NMe3 adsorbed on amorphous HfO2 with 6.7 OH per nm² (coverage 0.84 × 10¹⁴ cm⁻², molecular state) was studied in r2SCAN+rVV10 (remark: one small patch, and a learned potential made the glass), where its surface deformation energy equals 0.27 eV, its adsorbate strain energy (distortion/interaction analysis) equals 0.05 eV, its interaction energy (E_int) of the distorted fragments, adsorbate and surface equals -1.54 eV and its non-local van der Waals contribution to the adsorption energy equals -0.47 eV.